a shorted capacitor of polar (Pca21) ZrO2 (001) between W(110) electrodes, 10 cation planes thick, bcc W strained to fit the film, abrupt single-domain model, polarization counted from cubic fluorite
functional: PBEsol on r²SCAN+rVV10 geometries
remark: not checked against measurements
out-of-plane electric field in the film (negative if it opposes the polarization): 1.2 MV/cm

a shorted capacitor of polar (Pca21) Hf0.5Zr0.5O2 (001) between Si-ended CoSi2(001) electrodes, 8 cation planes thick, ordered alloy, fluorite-type CoSi2 strained to fit the film, abrupt single-domain model, polarization counted from cubic fluorite, with 1/2 O removed and 1/2 F added for each outermost cation at its top interface, polarized toward the top interface
functional: TASK on r²SCAN+rVV10 geometries
remark: not checked against measurements; the electrode is strained by up to 5.1%
out-of-plane electric field in the film (negative if it opposes the polarization): 1.7 MV/cm